Computed values

Crystal & Symmetry & System & Functional & Remark & Isotropic hyperfine coupling constant of ¹⁷⁷Hf [MHz] & ¹⁷⁷Hf dipolar HFC A_dip (A∥ = A_iso + 2A_dip) [MHz] \\
\hline
monoclinic HfO2 & P21/c & C on O's site next to C on O's site, charge -1, spin 1/2, on the O site with 4 Hf at a mean 2.20 Å and the O site with 3 Hf at a mean 2.08 Å, about C1 symmetry, nucleus: Hf with 5 O at 2.03 to 2.21 Å and 2 C at 2.14 to 2.17 Å, 2.14 Å from the atom with the most spin & PBEsol on HSE06 geometries & hardly checked against measurements for such a metal; the orbital term is left out, and may be large; the isotropic part lacks core polarization & -3.99 & 1.22 \\